Calculated properties

WAg3 (space group Pm-3m) was studied in SevenNet-0 (machine-learned potential), where its lowest optical-branch frequency at the BZ center (negative for an imaginary mode) equals 97.04 cm⁻¹. Within LDA, ordered In0.5Al0.5As (space group #156) ((11-20)-plane biaxial strain: -3%) (remark: without LO-TO splitting) is found to have a highest optical phonon frequency at Γ of 369 cm⁻¹. K3O4F (space group I4/mmm) was studied in r²SCAN, where its formation enthalpy equals -1.3 eV atom⁻¹. Within SCAN+rVV10, B5CSm (space group #99) is found to have an electronic DOS in a window of about ±0.2 eV centered on the Fermi energy of 0.591 states/eV per atom, a near-EF spin polarization of 80.86 % and a largest on-site spin moment of 5.503 μB.